1. calcite-type AlBO3 (space group R-3c): r2SCAN magnetization M 0.00 Bohr magnetons per atom